Computed values

- MgSbO2F [P21/m], -1% uniaxial strain along [001]: LDA (VWN) calculated min. direct gap 3.741 eV